DFT results

At the DFT-r2SCAN level, InAs (F-43m) with Hg on 6.25% of the In sites (1.1×10²¹ cm⁻³) (periodic array of neutral dopants, at the undoped r2SCAN+rVV10 lattice, no spin-orbit coupling) (remark: not checked against measurements) shows an energy difference between the valence band edge and the Fermi level (Ev − EF) of 0.256 eV and an EC − EF of 0.279 eV. According to TASK on r2SCAN geometries, GaSb (F-43m) with Zn replacing 1.56% of the Ga atoms (2.7×10²⁰ cm⁻³) (ordered neutral dopants, r2SCAN+rVV10 lattice parameters of the pristine host, spin-orbit coupling neglected) (remark: not checked against measurements) has an energy difference between the valence band edge and the Fermi level (Ev − EF) of 0.173 eV and an EC − EF of 1.060 eV. At the TASK on r2SCAN geometries level, AlSb (F-43m) with Si replacing 3.12% of the Sb atoms (5.4×10²⁰ cm⁻³) (ordered neutral dopants, r2SCAN+rVV10 lattice parameters of the pristine host, spin-orbit coupling neglected) (remark: not checked against measurements) shows an EV − EF (undoped host with the same number of holes in jellium) of 0.181 eV. At the r2SCAN on r2SCAN+rVV10 geometries level, P-substituted 2H-WSe2 (P63/mmc, 2.08% of Se replaced, N_P = 6.7×10²⁰ cm⁻³) (layered bulk, neutral dopants in a periodic supercell, undoped r2SCAN+rVV10 lattice parameters, without SOC) (remark: not checked against measurements; the sampled k-points may miss some valleys) shows an EV − EF (undoped host with the same number of holes in jellium) of 0.293 eV.